With r2SCAN+rVV10, we obtain for the reaction Si(NCO)4 → SiC4N4O4(CH3)* (in which the surface's Si-C bond parts, with what it took from the surface in brackets) on methylated a-SiO2 (SiOCH model) with 2.8 Si-CH3 and 1.4 OH per nm² (1.45 nm² cell) (remark: one patch of a glass that a learned potential made; the slab may have a lower form) a q_Bader of the reacting Si atom at the transition state of 3.25 e and a q_Bader of the reacting N atom at the transition state of -1.83 e.
With r2SCAN+rVV10, we obtain for the reaction [C2H3O2]* + MoCp2H2 → H* + [C2H3O2]MoH(C5H5)2 (MoCp2H2 = bis(cyclopentadienyl)dihydridomolybdenum) at a full inhibitor layer of acetic acid (bound by AcOH + NH2* → C2H3O2* + NH3; 4.3 per nm²) on amorphous Si3N4 surface with 4.3 NH2 nm⁻² and 4.3 NH nm⁻² (1.16 nm² cell) (remark: one patch of a glass that a learned potential made; the slab has a lower form) a q_Bader of the reacting Si atom at the transition state of 3.13 e, a q_Bader of the reacting O atom at the transition state of -1.34 e, a q_Bader of the reacting Mo atom at the transition state of 1.46 e and a q_Bader of the reacting H atom at the transition state of -0.68 e.